| Formula | Space group | Method | Mean electron mass [electron masses] |
|---|---|---|---|
| orthorhombic ZnCu2GeSe2S2 | Pmn21, #31 | r2SCAN meta-GGA | 0.17 |